Compound & Symmetry & System & experiment & Theory & Remark & Result \\
\hline
PbZrO3 & Amm2, No. 38 & +0.8% biaxial strain in the (010) plane & - & r2SCAN & - & harmonic mean of the directional hole effective masses 0.631 mₑ; energy relative to the unstrained structure 1.137 meV per atom; average in-plane stress (tensile positive) 1.773 GPa \\
Cs2AlGaS4 & C2, No. 5 & - & - & rev-vdW-DF2 & - & harmonic mean of the directional hole effective masses 2.066 mₑ \\
In6TeS5 & - & nanosheet & - & PBEsol & doubtful & harmonic mean of the directional hole effective masses 3.470 mₑ \\
Sn2ZnO3 & Cmm2, No. 35 & - & - & PBE+D3(BJ) & - & harmonic mean of the directional hole effective masses 0.395 mₑ \\
Al2Ga2P3As & Pm & +1.6% uniaxial strain along [100] & - & LDA & - & harmonic mean of the directional hole effective masses 0.287 mₑ; energy relative to the unstrained structure 2.641 meV per atom; uniaxial tensile stress (negative in compression) 2.568 GPa \\
Ba2HgB2O6 & R-3m, No. 166 & - & - & PBE & - & harmonic mean of the directional hole effective masses 1.440 mₑ \\
Y3AlO6 & R3 & -3.6% uniaxial strain along [11-20] & - & PBE & doubtful & harmonic mean of the directional hole effective masses 2.197 mₑ \\
InAl3N4 & P3m1 & - & - & LDA & - & harmonic mean of the directional hole effective masses 0.721 mₑ \\
Y2InGaO6 & P-6m2 & +2% uniaxial strain along [1-100], other dimensions held & - & WC & - & harmonic mean of the directional hole effective masses 1.143 mₑ \\
Pb2SSe & Imma & - & - & PBE & doubtful: the gap is so narrow that the bands may be inverted & harmonic mean of the directional hole effective masses 0.092 mₑ \\
ZrCl4 & P2/c, No. 13 & at 2 GPa & - & LDA & doubtful & harmonic mean of the directional hole effective masses 1.181 mₑ \\
CdHg5Te6 & P1 & - & - & PBEsol & - & harmonic mean of the directional hole effective masses 0.539 mₑ \\
ZnGa2GeO6 & I4/m, No. 87 & - & - & r²SCAN+rVV10 & - & harmonic mean of the directional hole effective masses 1.027 mₑ \\
SnSi4C5 & R3m, No. 160 & - & - & PBE & - & harmonic mean of the directional hole effective masses 0.620 mₑ \\
HfSiC2 & R3m & - & - & PBE & doubtful & harmonic mean of the directional hole effective masses 1.164 mₑ \\
AlBN2 & Amm2, No. 38 & - & - & LDA & doubtful & harmonic mean of the directional hole effective masses 1.118 mₑ \\
Ge2HfSiN4O2 & P1, No. 1 & +1% uniaxial strain along [010] & - & PBE & - & harmonic mean of the directional hole effective masses 3.436 mₑ; energy relative to the unstrained structure 0.525 meV per atom; uniaxial tensile stress (negative in compression) 1.228 GPa \\
Ba2SrZr3O9 & Cmmm, No. 65 & - & - & PBEsol & doubtful & harmonic mean of the directional hole effective masses 1.199 mₑ \\
Al3PAsSb & P3m1, No. 156 & at 2 GPa & - & PBE+D2 & - & harmonic mean of the directional hole effective masses 0.252 mₑ \\
BiSbSe2Te & R3m, No. 160 & - & - & r2SCAN & - & harmonic mean of the directional hole effective masses 0.127 mₑ \\
YSc2InN4 & P2/m, No. 10 & +1% uniaxial strain along [001] & - & r2SCAN & - & harmonic mean of the directional hole effective masses 0.443 mₑ; energy relative to the unstrained structure 1.194 meV per atom; uniaxial tensile stress (negative in compression) 3.159 GPa \\
Li2GeTeO6 & R3, No. 146 & - & - & GLLB-SC & - & harmonic mean of the directional hole effective masses 2.305 mₑ \\
wurtzite CdTe & P63mc & - & CdTe (zincblende, F-43m): hole mass = 0.66 m_e (77 K) & PBEsol & - & harmonic mean of the directional hole effective masses 0.169 mₑ \\
defect chalcopyrite CdGa2Se4 & I-4 & -1% biaxial strain in the (001) plane & - & LDA & - & harmonic mean of the directional hole effective masses 0.281 mₑ \\
LaFeAl2O6 & I-42m, No. 121 & - & - & r2SCAN & not the ground state & harmonic mean of the directional hole effective masses 1.017 mₑ; largest single-site spin moment (m_max) 3.872 Bohr magnetons \\
pre-perovskite PbTiO3 & - & - & - & PBEsol & - & harmonic mean of the directional hole effective masses 1.221 mₑ \\
GeSi4C5 & R3m, No. 160 & - & - & LDA & - & harmonic mean of the directional hole effective masses 0.522 mₑ \\
GeSi3O8 & C2/m, No. 12 & - & - & revTPSS & - & harmonic mean of the directional hole effective masses 1.238 mₑ \\
Cd3F2Br2Cl2 & Fmmm, No. 69 & -1% uniaxial strain along [001] & - & PBE & doubtful & harmonic mean of the directional hole effective masses 1.060 mₑ \\
PbZnS2 & R-3m, No. 166 & -3% biaxial strain in the (0001) plane & - & AM05 & - & harmonic mean of the directional hole effective masses 0.364 mₑ \\
SnC2Si9 & P3, No. 143 & +2% biaxial strain in the (0001) plane, other dimensions held & - & PBE & - & harmonic mean of the directional hole effective masses 0.333 mₑ; energy relative to the unstrained structure 11.56 meV per atom; average in-plane stress (tensile positive) 5.147 GPa \\
Na3SbSeS3 & R3m, No. 160 & -0.75% biaxial strain in the (0001) plane & - & LDA & - & harmonic mean of the directional hole effective masses 0.870 mₑ \\